{"formula": "(001) Bi₂O₂S surface", "sg": "I4/mmm", "xc": "r2SCAN", "remark": "may be polar", "surface energy γ [J m⁻²]": 1.64}
{"formula": "(0001) CdI2-type SiS₂ surface", "xc": "r²SCAN+rVV10", "surface energy γ [J m⁻²]": 0.15}
{"formula": "CoGa3", "sg": "P42/mnm", "case": "(001) surface, no spin", "xc": "r2SCAN", "surface energy γ [J m⁻²]": 1.18}
{"formula": "zinc beryllium sulfide Zn₄BeS₅", "sg": "I4̄m2", "case": "(100) surface", "xc": "r2SCAN", "surface energy γ [J m⁻²]": 0.55}
{"formula": "Ag₇Al₃ intermetallic", "sg": "C2/m", "case": "(310) surface", "xc": "r2SCAN", "surface energy γ [J m⁻²]": 1.01}
{"formula": "zinc indium sulfide Zn₅In₂S₈", "sg": "I4̄m2", "case": "(301) surface", "xc": "r2SCAN", "remark": "may be polar", "surface energy γ [J m⁻²]": 0.62}
{"formula": "Nb4CoSi", "sg": "P4/mcc", "case": "(101) surface, no spin", "xc": "r2SCAN", "surface energy γ [J m⁻²]": 2.59}
{"formula": "(101) defect chalcopyrite CdIn₂Te₄ surface", "xc": "r²SCAN+rVV10", "surface energy γ [J m⁻²]": 0.46}
{"formula": "copper titanium telluride Cu₄TiTe₄", "sg": "I4̄2m", "case": "(101) surface", "xc": "r²SCAN+rVV10", "surface energy γ [J m⁻²]": 0.62}
{"formula": "(110) CuInTeS surface", "sg": "I2₁2₁2₁", "xc": "r2SCAN", "surface energy γ [J m⁻²]": 0.36}
{"formula": "sodium erbium titanium oxide NaErTi₂O₆", "sg": "Pmn2₁", "case": "(001) surface", "xc": "r²SCAN+rVV10", "surface energy γ [J m⁻²]": 1.49}
{"formula": "radium strontium titanium oxide RaSrTi₂O₆", "sg": "P4/mmm", "case": "(201) surface", "xc": "r2SCAN", "surface energy γ [J m⁻²]": 0.87}
{"formula": "LaHf2Ir2", "sg": "I4/mmm", "case": "(104) surface", "xc": "r2SCAN", "surface energy γ [J m⁻²]": 1.65}
{"formula": "Pr₃In₂Sn₃ intermetallic", "sg": "Cmcm", "case": "(112) surface", "xc": "r2SCAN", "surface energy γ [J m⁻²]": 0.93}
{"formula": "lithium nickel manganese oxide Li₄Ni₃Mn₅O₁₆", "sg": "P2/m", "case": "(110) surface", "xc": "r2SCAN", "surface energy γ [J m⁻²]": 1.23}
{"formula": "(202̄1) K₂Ca₂Si₂O₇ surface", "sg": "P3̄1m", "xc": "r2SCAN", "surface energy γ [J m⁻²]": 0.93}
{"formula": "copper indium gallium selenide Cu₃In₂GaSe₆", "sg": "C2", "case": "(201̄) surface", "xc": "r2SCAN", "surface energy γ [J m⁻²]": 0.41}
{"formula": "(111) Heusler Ni₂TaGa surface", "case": "spin-unpolarized", "xc": "r2SCAN", "surface energy γ [J m⁻²]": 2.10}
{"formula": "(213̄1) Ba₁₀Ge₇O₃ surface", "sg": "P6̄m2", "xc": "r2SCAN", "surface energy γ [J m⁻²]": 0.57}
{"formula": "Ca2GeS4", "sg": "Pnma", "case": "(121) surface", "xc": "r²SCAN+rVV10", "surface energy γ [J m⁻²]": 0.66}
{"formula": "(110) AgGaSeS surface", "sg": "Cc", "xc": "r2SCAN", "surface energy γ [J m⁻²]": 0.39}
{"formula": "silver magnesium indium selenide AgMg₂InSe₄", "sg": "Cm", "case": "(201̄) surface", "xc": "r2SCAN", "surface energy γ [J m⁻²]": 0.42}
{"formula": "scandium niobium boride ScNb₂B₆", "sg": "P6/mmm", "case": "(303̄2) surface", "xc": "r2SCAN", "surface energy γ [J m⁻²]": 2.69}
{"formula": "(111̄) Gd₂SiO₅ surface", "sg": "C2/c", "xc": "r2SCAN", "surface energy γ [J m⁻²]": 1.14}